Calculated properties

| Compound | Space group | Method | Result |
|---|---|---|---|
| ordered TaIrSn0.5Si0.5 | Pm, no. 6 | r2SCAN+SOC | valence-band spin splitting Δ_v 34 meV; valence-band spin-splitting coefficient α 0.29 eV Å; spin splitting Δ_CB 0.00 meV; CB spin-splitting coefficient α 0.10 eV Å |
| GaZnON | Pca21, no. 29 | r2SCAN+SOC | valence-band spin splitting Δ_v 1 meV; spin splitting Δ_CB 0.00 meV |
| KCaH3 | Pnma | r2SCAN+SOC | valence-band spin splitting Δ_v 0.00 meV; valence-band spin-splitting coefficient α 0.00 eV Å; spin splitting Δ_CB 0.00 meV; CB spin-splitting coefficient α 0.00 eV Å |
| PdS6I2 | P-1, no. 2 | r2SCAN+SOC | valence-band spin splitting Δ_v 0.00 meV; valence-band spin-splitting coefficient α 0.00 eV Å; spin splitting Δ_CB 0.00 meV; CB spin-splitting coefficient α 0.00 eV Å |
| TiNa2Sb2Se6 | C2/m, no. 12 | r2SCAN+SOC | valence-band spin splitting Δ_v 0.00 meV; valence-band spin-splitting coefficient α 0.00 eV Å; spin splitting Δ_CB 0.00 meV; CB spin-splitting coefficient α 0.00 eV Å |
| FrHS2O6F2 | C2/c, no. 15 | r2SCAN+SOC | valence-band spin splitting Δ_v 0.00 meV; valence-band spin-splitting coefficient α 0.00 eV Å; spin splitting Δ_CB 0.00 meV; CB spin-splitting coefficient α 0.00 eV Å |
| C10H15Cl2N3Zn | P-1, no. 2 | r2SCAN+SOC | valence-band spin splitting Δ_v 0.00 meV; valence-band spin-splitting coefficient α 0.00 eV Å; spin splitting Δ_CB 0.00 meV; CB spin-splitting coefficient α 0.00 eV Å |
| sodium zinc palladium oxide (Na2ZnPd2O6) | C2/m, no. 12 | r2SCAN+SOC | valence-band spin splitting Δ_v 0.00 meV; valence-band spin-splitting coefficient α 0.00 eV Å; spin splitting Δ_CB 0.00 meV; CB spin-splitting coefficient α 0.00 eV Å |